Computed values

According to DFT (r2SCAN), SrIr<sub>2</sub>InSn (P4/nmm, No. 129) has an ε<sub>2</sub>^inter(0.5 eV) of 51, an ε<sub>2</sub>^inter(0.75 eV) of 55, an ε<sub>2</sub>^inter(1 eV) of 31, an ε<sub>2</sub>^inter(1.25 eV) of 26, an ε<sub>2</sub>^inter(1.5 eV) of 22 and an ε<sub>2</sub>^inter(2 eV) of 18.
At the DFT (r2SCAN) level, Zr6N5 (C2/m) shows an ε<sub>2</sub>^inter(0.5 eV) of 68, an ε<sub>2</sub>^inter(0.75 eV) of 51, an ε<sub>2</sub>^inter(1 eV) of 41, an ε<sub>2</sub>^inter(1.25 eV) of 41, an ε<sub>2</sub>^inter(1.5 eV) of 37 and an ε<sub>2</sub>^inter(2 eV) of 23.
At the r²SCAN+rVV10 level, C8H24Br3N4O4Pd (C2) shows an ε<sub>2</sub>^inter(3 eV) of 1.3 and an ε<sub>2</sub>^inter(5 eV) of 1.0.
At the DFT (r2SCAN) level, Sc2MgPt4Al (P4/mmm) shows an ε<sub>2</sub>^inter(3 eV) of 7.3 and an ε<sub>2</sub>^inter(5 eV) of 9.6.
According to DFT (r2SCAN), Ca<sub>5</sub>CuAu<sub>2</sub> (Pbam, No. 55) has an ε<sub>2</sub>^inter(0.5 eV) of 67, an ε<sub>2</sub>^inter(0.75 eV) of 36, an ε<sub>2</sub>^inter(1 eV) of 28, an ε<sub>2</sub>^inter(1.25 eV) of 30, an ε<sub>2</sub>^inter(1.5 eV) of 23 and an ε<sub>2</sub>^inter(2 eV) of 9.3.
At the DFT (r2SCAN) level, Y<sub>8</sub>CSe<sub>3</sub>S<sub>4</sub> (R-3m, No. 166) shows an ε<sub>2</sub>^inter(3 eV) of 2.8 and an ε<sub>2</sub>^inter(5 eV) of 5.5.
At the DFT (r2SCAN) level, LaRu<sub>2</sub>B<sub>6</sub> (Immm, No. 71) shows an ε<sub>2</sub>^inter(0.5 eV) of 44, an ε<sub>2</sub>^inter(0.75 eV) of 36, an ε<sub>2</sub>^inter(1 eV) of 34, an ε<sub>2</sub>^inter(1.25 eV) of 26, an ε<sub>2</sub>^inter(1.5 eV) of 22 and an ε<sub>2</sub>^inter(2 eV) of 22.
According to DFT (r2SCAN), FeIr3 (Pm-3m) has an ε<sub>2</sub>^inter(3 eV) of 17 and an ε<sub>2</sub>^inter(5 eV) of 8.1.